{"compound": "Nb2Ta4C5", "space_group": "C2/m", "method": "MS0", "density of states within about 0.4 eV of the Fermi level [states/eV per atom]": 0.327}
{"compound": "Sc2Au4ZnGa", "space_group": "R-3m", "system": "(11-20) surface, 11.5 Å film", "method": "hybrid DFT (HSE06)", "work function [eV]": 4.23}
{"compound": "VAgK2Cl6", "space_group": "P-3m1", "system": "(10-10) surface plane, 5.9 Å thick film", "method": "DFT-PBEsol", "magnetic moment [μB/atom]": 0.20}
{"compound": "Si5Ge4Sn", "space_group": "C2", "system": "Vac_Sn⁰, 40-atom simulation cell", "method": "DFT-PBEsol", "calculated gap between filled and empty levels [eV]": 0.000}
{"compound": "delta-Al3Pd2", "space_group": "P-3m1", "system": "(10-10) surface plane, 7.3 Å thick film", "method": "v2-sregTM", "density of states within about 0.2 eV of the Fermi level [states/eV per atom]": 0.343}
{"compound": "Cr2Ir", "space_group": "Fd-3m", "system": "neutral Cr vacancy, 24-atom cell", "method": "hybrid DFT (HSE06)", "density of states within about 0.4 eV of the Fermi level [states/eV per atom]": 0.470}
{"compound": "MnAg2F6", "space_group": "C2/m", "system": "Pb_Ag, 1-in-6 replacement", "method": "hybrid DFT (HSE06)", "calculated gap between filled and empty levels [eV]": 2.417, "net spin moment of the cell [μB]": 10, "largest spin moment on one atom [μB]": 3.464}
{"compound": "VAgF6", "space_group": "R-3", "system": "Va_Ag⁰, 32-atom simulation cell", "method": "r²SCAN+D3(BJ)-ATM", "net spin moment of the cell [μB]": 1, "largest spin moment on one atom [μB]": 0.262}
{"compound": "SrO2", "space_group": "Cmcm", "system": "(100) surface, 5.2 Å film", "method": "DFT (LDA)", "ionization potential [eV]": 3.83}
{"compound": "PdPt5Te12", "space_group": "C2/m", "method": "r²SCAN+D3(BJ)", "formation energy [eV/atom]": -0.41}
{"compound": "SnIn2CdAs4", "space_group": "I-42m", "system": "Ga_Sn, 1-in-4 replacement", "method": "hybrid DFT (HSE06)", "calculated widest gap near the Fermi level [eV]": 0.382, "calculated gap between filled and empty levels [eV]": 0.000}
{"compound": "NiSe", "system": "(110) film, about 9 Å thick, with Te for the outermost Se", "method": "BLYP", "density of states within about 0.2 eV of the Fermi level [states/eV per atom]": 0.963}